{"formula": "fluorinated (1̄11) facet of m-HfO₂ (θ_F = 18.3 nm⁻²)", "case": "surface Hf atom (bonded to 3 O and 4 F, and to O of the adsorbate; 2.1 Å below the adsorbate-free surface's top heavy atom) beside intact adsorbed H2O2, adsorbed at an areal density of 0.76/nm²", "xc": "r2SCAN on r2SCAN+rVV10 geometries", "remark": "the surface is metastable, as it has a lower form; a bond of the surface opens", "Hf Bader charge (ground state) [e]": 2.72, "Bader charge of Hf with the core hole (hole charge included) [e]": 2.89}